{"formula": "isolated neutral Co–Zn atom pair", "case": "lowest-energy electronic solution found, vs. two non-interacting atoms", "xc": "scalar-relativistic CCSD(T)", "remark": "not checked against measurements; less sure, as one determinant describes the pair poorly", "interaction potential at an internuclear distance of 1.3 Å [eV]": 23.48}
{"formula": "an isolated pair of neutral Mo and Os atoms", "case": "lowest electronic state found, relative to the separate atoms", "xc": "scalar-relativistic PBE0", "remark": "not checked against measurements; lacks spin-orbit coupling, which matters here", "interaction potential at an internuclear distance of 1.1 Å [eV]": 134.7, "interaction potential at an internuclear distance of 1.2 Å [eV]": 79.85, "interaction potential at an internuclear distance of 1.3 Å [eV]": 45.89, "interaction potential at an internuclear distance of 1.4 Å [eV]": 25.12, "interaction potential at an internuclear distance of 1.5 Å [eV]": 12.59, "interaction potential at an internuclear distance of 1.6 Å [eV]": 5.220}
{"formula": "isolated neutral As–Zr atom pair", "case": "lowest-energy electronic solution found, vs. two non-interacting atoms", "xc": "scalar-relativistic r2SCAN", "remark": "not checked against measurements", "interaction potential at an internuclear distance of 0.7 Å [eV]": 630.7, "interaction potential at an internuclear distance of 0.8 Å [eV]": 382.8, "interaction potential at an internuclear distance of 0.9 Å [eV]": 244.1}
{"formula": "isolated neutral In–Ba atom pair", "case": "lowest-energy electronic solution found, vs. two non-interacting atoms", "xc": "scalar-relativistic CCSD(T)", "remark": "not checked against measurements", "interaction potential at an internuclear distance of 2.8 Å [eV]": 0.099}
{"formula": "isolated neutral Ni–Zn atom pair", "case": "lowest-energy electronic solution found, vs. two non-interacting atoms", "xc": "scalar-relativistic r2SCAN", "remark": "not checked against measurements", "interaction potential at an internuclear distance of 0.6 Å [eV]": 691.5, "interaction potential at an internuclear distance of 0.7 Å [eV]": 410.2, "interaction potential at an internuclear distance of 0.8 Å [eV]": 246.9, "interaction potential at an internuclear distance of 0.9 Å [eV]": 148.1, "interaction potential at an internuclear distance of 1 Å [eV]": 90.26, "interaction potential at an internuclear distance of 1.1 Å [eV]": 55.49}
{"formula": "isolated neutral He–Ga atom pair", "case": "lowest-energy electronic solution found, vs. two non-interacting atoms", "xc": "scalar-relativistic PBE0", "remark": "not checked against measurements", "interaction potential at an internuclear distance of 1.3 Å [eV]": 3.976, "interaction potential at an internuclear distance of 1.4 Å [eV]": 2.800, "interaction potential at an internuclear distance of 1.5 Å [eV]": 2.004, "interaction potential at an internuclear distance of 1.6 Å [eV]": 1.450, "interaction potential at an internuclear distance of 1.8 Å [eV]": 0.770, "interaction potential at an internuclear distance of 2 Å [eV]": 0.405}
{"formula": "isolated neutral Zr–Tc atom pair", "case": "lowest-energy electronic solution found, vs. two non-interacting atoms", "xc": "scalar-relativistic CCSD(T)", "remark": "not checked against measurements", "interaction potential at an internuclear distance of 1.1 Å [eV]": 106.9, "interaction potential at an internuclear distance of 1.2 Å [eV]": 62.41, "interaction potential at an internuclear distance of 1.3 Å [eV]": 35.08, "interaction potential at an internuclear distance of 1.4 Å [eV]": 18.25}
{"formula": "isolated neutral Ni–Cd atom pair", "case": "lowest-energy electronic solution found, vs. two non-interacting atoms", "xc": "scalar-relativistic CCSD(T)", "remark": "not checked against measurements", "interaction potential at an internuclear distance of 0.8 Å [eV]": 368.3, "interaction potential at an internuclear distance of 0.9 Å [eV]": 232.5, "interaction potential at an internuclear distance of 1 Å [eV]": 149.1, "interaction potential at an internuclear distance of 1.1 Å [eV]": 96.14, "interaction potential at an internuclear distance of 1.2 Å [eV]": 61.74, "interaction potential at an internuclear distance of 1.3 Å [eV]": 39.52}
{"formula": "isolated neutral Si–Hg atom pair", "case": "lowest-energy electronic solution found, vs. two non-interacting atoms", "xc": "scalar-relativistic LDA", "remark": "not checked against measurements", "interaction potential at an internuclear distance of 2 Å [eV]": -0.024, "interaction potential at an internuclear distance of 2.2 Å [eV]": -0.939, "interaction potential at an internuclear distance of 2.4 Å [eV]": -1.153}
{"formula": "isolated neutral Tc–Lu atom pair", "case": "lowest-energy electronic solution found, vs. two non-interacting atoms", "xc": "scalar-relativistic PBE0", "remark": "not checked against measurements", "interaction potential at an internuclear distance of 0.35 Å [eV]": 10205.4, "interaction potential at an internuclear distance of 0.4 Å [eV]": 6979.6, "interaction potential at an internuclear distance of 0.45 Å [eV]": 4885.8, "interaction potential at an internuclear distance of 0.5 Å [eV]": 3428.7, "interaction potential at an internuclear distance of 0.6 Å [eV]": 1789.1, "interaction potential at an internuclear distance of 0.7 Å [eV]": 1008.7}
{"formula": "an isolated pair of neutral Cd and Ta atoms", "case": "lowest electronic state found, relative to the separate atoms", "xc": "scalar-relativistic ωB97M-V", "remark": "not checked against measurements", "interaction potential at an internuclear distance of 0.4 Å [eV]": 7840.9, "interaction potential at an internuclear distance of 0.45 Å [eV]": 5408.2, "interaction potential at an internuclear distance of 0.5 Å [eV]": 3822.6, "interaction potential at an internuclear distance of 0.6 Å [eV]": 2064.2, "interaction potential at an internuclear distance of 0.7 Å [eV]": 1181.3, "interaction potential at an internuclear distance of 0.8 Å [eV]": 691.6}
{"formula": "an isolated pair of neutral Kr and Hg atoms", "case": "lowest electronic state found, relative to the separate atoms", "xc": "scalar-relativistic r2SCAN", "remark": "not checked against measurements", "interaction potential at an internuclear distance of 0.8 Å [eV]": 650.3, "interaction potential at an internuclear distance of 0.9 Å [eV]": 401.9, "interaction potential at an internuclear distance of 1 Å [eV]": 252.5, "interaction potential at an internuclear distance of 1.1 Å [eV]": 162.2, "interaction potential at an internuclear distance of 1.2 Å [eV]": 106.6, "interaction potential at an internuclear distance of 1.3 Å [eV]": 71.47}
{"formula": "an isolated pair of neutral Mg and V atoms", "case": "lowest electronic state found, relative to the separate atoms", "xc": "scalar-relativistic r2SCAN", "remark": "not checked against measurements", "interaction potential at an internuclear distance of 0.15 Å [eV]": 9673.7, "interaction potential at an internuclear distance of 0.2 Å [eV]": 5524.6, "interaction potential at an internuclear distance of 0.25 Å [eV]": 3471.8, "interaction potential at an internuclear distance of 0.3 Å [eV]": 2360.1, "interaction potential at an internuclear distance of 0.35 Å [eV]": 1657.3, "interaction potential at an internuclear distance of 0.4 Å [eV]": 1154.3}
{"formula": "isolated neutral He–Au atom pair", "case": "lowest-energy electronic solution found, vs. two non-interacting atoms", "xc": "scalar-relativistic LDA", "remark": "not checked against measurements", "interaction potential at an internuclear distance of 2.4 Å [eV]": 0.018, "interaction potential at an internuclear distance of 2.6 Å [eV]": -0.012, "interaction potential at an internuclear distance of 2.8 Å [eV]": -0.024}
{"formula": "an isolated pair of neutral Se and Te atoms", "case": "lowest electronic state found, relative to the separate atoms", "xc": "scalar-relativistic CCSD(T)", "remark": "not checked against measurements", "interaction potential at an internuclear distance of 0.35 Å [eV]": 7121.3, "interaction potential at an internuclear distance of 0.8 Å [eV]": 533.8, "interaction potential at an internuclear distance of 0.9 Å [eV]": 327.4, "interaction potential at an internuclear distance of 1 Å [eV]": 206.9, "interaction potential at an internuclear distance of 1.1 Å [eV]": 134.7, "interaction potential at an internuclear distance of 1.2 Å [eV]": 89.36}
{"formula": "isolated neutral Ti–Ir atom pair", "case": "lowest-energy electronic solution found, vs. two non-interacting atoms", "xc": "scalar-relativistic r2SCAN", "remark": "not checked against measurements", "interaction potential at an internuclear distance of 0.7 Å [eV]": 678.9, "interaction potential at an internuclear distance of 0.8 Å [eV]": 385.8, "interaction potential at an internuclear distance of 0.9 Å [eV]": 224.0}
{"formula": "isolated neutral N–Na atom pair", "case": "lowest-energy electronic solution found, vs. two non-interacting atoms", "xc": "scalar-relativistic CCSD(T)", "remark": "not checked against measurements; less sure, as one determinant describes the pair poorly", "interaction potential at an internuclear distance of 2 Å [eV]": -0.522}
{"formula": "isolated neutral V–Pt atom pair", "case": "lowest-energy electronic solution found, vs. two non-interacting atoms", "xc": "scalar-relativistic Hartree-Fock", "remark": "not checked against measurements; lacks spin-orbit coupling, which matters here", "interaction potential at an internuclear distance of 1.6 Å [eV]": 8.847, "interaction potential at an internuclear distance of 1.8 Å [eV]": 3.508, "interaction potential at an internuclear distance of 2 Å [eV]": 0.999}
{"formula": "isolated neutral C–Sb atom pair", "case": "lowest-energy electronic solution found, vs. two non-interacting atoms", "xc": "scalar-relativistic r2SCAN", "remark": "not checked against measurements", "interaction potential at an internuclear distance of 1.8 Å [eV]": -3.392}
{"formula": "isolated neutral C–Fe atom pair", "case": "lowest-energy electronic solution found, vs. two non-interacting atoms", "xc": "scalar-relativistic ωB97M-V", "remark": "not checked against measurements", "interaction potential at an internuclear distance of 0.8 Å [eV]": 49.69, "interaction potential at an internuclear distance of 0.9 Å [eV]": 26.01, "interaction potential at an internuclear distance of 1 Å [eV]": 12.78, "interaction potential at an internuclear distance of 1.1 Å [eV]": 5.243, "interaction potential at an internuclear distance of 1.2 Å [eV]": 0.946, "interaction potential at an internuclear distance of 1.3 Å [eV]": -1.369}
{"formula": "isolated neutral Ti–Tl atom pair", "case": "lowest-energy electronic solution found, vs. two non-interacting atoms", "xc": "scalar-relativistic LDA", "remark": "not checked against measurements", "interaction potential at an internuclear distance of 0.7 Å [eV]": 748.6, "interaction potential at an internuclear distance of 0.8 Å [eV]": 445.4, "interaction potential at an internuclear distance of 0.9 Å [eV]": 276.1}
{"formula": "isolated neutral Al–Tc atom pair", "case": "lowest-energy electronic solution found, vs. two non-interacting atoms", "xc": "scalar-relativistic LDA", "remark": "not checked against measurements", "interaction potential at an internuclear distance of 0.5 Å [eV]": 1072.4, "interaction potential at an internuclear distance of 0.6 Å [eV]": 601.6, "interaction potential at an internuclear distance of 0.7 Å [eV]": 366.1, "interaction potential at an internuclear distance of 0.8 Å [eV]": 232.6, "interaction potential at an internuclear distance of 0.9 Å [eV]": 149.0, "interaction potential at an internuclear distance of 1 Å [eV]": 94.46}
{"formula": "isolated neutral Kr–Sr atom pair", "case": "lowest-energy electronic solution found, vs. two non-interacting atoms", "xc": "scalar-relativistic LDA", "remark": "not checked against measurements", "interaction potential at an internuclear distance of 3.5 Å [eV]": 0.005, "interaction potential at an internuclear distance of 3.75 Å [eV]": -0.028, "interaction potential at an internuclear distance of 4 Å [eV]": -0.044}
{"formula": "isolated neutral Ar–Au atom pair", "case": "lowest-energy electronic solution found, vs. two non-interacting atoms", "xc": "scalar-relativistic r2SCAN", "remark": "not checked against measurements", "interaction potential at an internuclear distance of 1.3 Å [eV]": 41.73, "interaction potential at an internuclear distance of 1.4 Å [eV]": 27.36, "interaction potential at an internuclear distance of 1.5 Å [eV]": 17.86, "interaction potential at an internuclear distance of 1.6 Å [eV]": 11.60, "interaction potential at an internuclear distance of 1.8 Å [eV]": 4.843, "interaction potential at an internuclear distance of 2 Å [eV]": 2.019}